Compound & Symmetry & Case & experiment & Functional & Remark & Result \\
\hline
tetragonal GaAl2BN4 & I-42m & (100) in-plane biaxial strain of +1.6% & - & PBEsol & - & lattice constant c 8.452 Å; density 4.157 g/cm³; mean distance to the nearest neighbour 1.731 Å; shortest distance from Ga to its first shell of neighbours 1.979 Å; longest distance from Ga to its first shell of neighbours 1.979 Å; strain normal to the (100) plane -1.566 % \\
tetragonal RbN3 & P4/mmm & (100) in-plane biaxial strain of -1.5% & unstrained RbN3 (tetragonal, I4/mcm): density 2.79 g/cm³ (298 K) & r2SCAN & - & lattice constant c 5.489 Å; density 2.771 g/cm³; mean distance to the nearest neighbour 1.653 Å; shortest distance from N to its first shell of neighbours 1.182 Å; longest distance from N to its first shell of neighbours 1.182 Å; strain normal to the (100) plane 1.045 % \\
2H-SiC & - & (10-10) in-plane biaxial strain of +3% & unstrained SiC (2H (wurtzite), P63mc): a = 3.08, c = 5.05 Å; unstrained SiC (2H wurtzite, P63mc): density 3.2 g/cm³ (single crystal, X-ray density, X-ray diffraction) & PBEsol & - & lattice constant c 5.198 Å; density 3.064 g/cm³; mean distance to the nearest neighbour 1.894 Å; shortest distance from Si to its first shell of neighbours 1.894 Å; longest distance from Si to its first shell of neighbours 1.946 Å; strain normal to the (10-10) plane -0.906 % \\
AlB2-type ScB2 & P6/mmm & (10-10) in-plane biaxial strain of +0.8% & unstrained ScB2 (AlB2 type, P6/mmm): a = 3.147, c = 3.516 Å (298 K), density 3.67 g/cm³ (298 K) & PBEsol & - & lattice constant c 3.511 Å; density 3.697 g/cm³; mean distance to the nearest neighbour 2.039 Å; shortest distance from B to its first shell of neighbours 1.801 Å; longest distance from B to its first shell of neighbours 1.815 Å; strain normal to the (10-10) plane -0.187 % \\
rhombohedral KO3Br & R3m & under 3 GPa & KO3Br (KO3Br type, R3m) at ambient pressure: a = 6.015, c = 8.142 Å & r2SCAN & doubtful & lattice constant c 7.747 Å \\
tetragonal B2NAs & P-4m2 & (100) in-plane biaxial strain of +1% & - & r2SCAN & - & lattice constant c 4.322 Å; density 4.714 g/cm³; mean distance to the nearest neighbour 1.790 Å; shortest distance from N to its first shell of neighbours 1.720 Å; longest distance from N to its first shell of neighbours 1.739 Å; strain normal to the (100) plane -0.270 % \\
AlB2-type ZrB2 & P6/mmm & +0.5% biaxial strain in the (10-10) plane & unstrained ZrB2 (P6/mmm): density 6.11 g/cm³ (theoretical (fully dense)); unstrained ZrB2 (hexagonal, P6/mmm): c = 3.533 Å & PBEsol & - & lattice constant c 3.524 Å; density 6.147 g/cm³; mean distance to the nearest neighbour 2.056 Å; shortest distance from B to its first shell of neighbours 1.818 Å; longest distance from B to its first shell of neighbours 1.828 Å; strain normal to the (10-10) plane -0.160 % \\
tetragonal B3N2As & I-4m2 & under uniaxial strain of -2% in the [100] direction & - & PBEsol & - & lattice constant c 12.20 Å; density 4.682 g/cm³; mean distance to the nearest neighbour 1.683 Å; shortest distance from As to its first shell of neighbours 1.946 Å; longest distance from As to its first shell of neighbours 1.958 Å; mean transverse strain 0.295 % \\